{"formula": "Ba2In3Bi2 (1 0 0)", "sg": "#12", "case": "5.8 Å film", "xc": "DFT-HSE06", "remark": "doubtful: the k-mesh, or the interpolation on it, may be too coarse", "work function Φ [eV]": 3.2}